Calculated properties

At the PBEsol on rescaled r2SCAN geometries level, the V_Si–B complex in TiSi2 (Cmcm, orthorhombic) (lowest-energy Si site) (remark: not checked against measurements) shows a base-10 logarithm of the number of vacancies per host atom needed to bind half of the boron atoms at 100 °C of -40.0, a base-10 logarithm of the number of vacancies per host atom needed to bind half of the boron atoms at 400 °C of -22.6 and a base-10 logarithm of the number of vacancies per host atom needed to bind half of the boron atoms at 800 °C of -14.6. According to DFT (r2SCAN), the V_Al–B complex in AlTa2C (P6_3/mmc, hexagonal) (remark: not checked against measurements; the lowest interstitial has a host atom off its site, which may take a high barrier to reach; in the undisturbed crystal it would dissolve less, bind to vacancies more strongly and perhaps move faster) has a base-10 logarithm of the number of vacancies per host atom needed to bind half of the boron atoms at 100 °C of -18.6, a base-10 logarithm of the number of vacancies per host atom needed to bind half of the boron atoms at 400 °C of -11.0 and a base-10 logarithm of the number of vacancies per host atom needed to bind half of the boron atoms at 800 °C of -7.5.